Cd1 Cs1 Mg1 Na1 Sb2 (Cm) by MS1 (remark: doubtful: it includes the strain energy of another functional's geometry) → E$_{mix}$ (ref. CsNaCd$_2$Sb$_2$ and CsNaMg$_2$Sb$_2$, both P$\bar{3}$m1) 0.729 meV atom⁻¹